DFT results

Within harmonic transition-state theory on RPBE//rev-vdW-DF2, NH<sub>3</sub>* → NH<sub>2</sub>* + H* on acac-precovered Mo(110) (1.7 acac/nm²) (1.75 nm² cell, acac: acetylacetonate) (remark: the search may have missed a lower arrangement of the layer; any barrier to entering the layer is left out) is found to have a log10 of the reaction probability per collision from the gas (300 °C, if the layer doesn't block it) of -7.4. the reaction N2H4* → NH2NH* + H* on Rh(211) precovered with 5.6 Cl per nm² (1.07 nm² cell) was studied in harmonic transition-state theory on r²SCAN+rVV10//rev-vdW-DF2 (remark: the same calculation in rev-vdW-DF2 missed its lab check on clean surfaces' barriers; the layer rearranges into a higher form than its reference, and a lower one may exist; any barrier to entering the layer is left out; the slab's lower magnetic state isn't used), where its log10 of the reaction probability per collision from the gas (300 °C, if the layer doesn't block it) equals 0.0. the reaction N2H4* → NH2NH* + H* on Ru(0001) precovered with 2.9 CH2CHCH2 per nm² (1.02 nm² cell) was studied in harmonic transition-state theory on RPBE//rev-vdW-DF2 (remark: any barrier to entering the layer is left out), where its log10 of the reaction probability per collision from the gas (300 °C, if the layer doesn't block it) equals -9.4. Within harmonic transition-state theory on r²SCAN+rVV10//rev-vdW-DF2, CH<sub>3</sub>CH<sub>2</sub>OH(ads) → CH<sub>3</sub>CH<sub>2</sub>O(ads) + H(ads) on Ir(111) at a PF<sub>3</sub> precoverage of 2.9 nm⁻² (cell cross-section 1.03 nm^2) (remark: the same calculation in rev-vdW-DF2 missed its lab check on clean surfaces' barriers; any barrier to entering the layer is left out) is found to have a log10 of the reaction probability per collision from the gas (300 °C, if the layer doesn't block it) of -0.6.